First-principles data

QSGW predicts that PbFCl-type CaHCl (P4/nmm) has a least direct gap by QSGW of 7.18 eV.